Calculated properties

EuLaPt2Zn2 (P-3m1) | r2SCAN meta-GGA | calculated band gap: 0.0 eV
ScZrN2 (P4/mmm), -1.5% uniaxial strain along [110], other dimensions held | PET-OMAD-S (machine-learned potential) | energy relative to the unstrained cell: 4.093 meV/atom | uniaxial stress, positive in tension: -7.869 GPa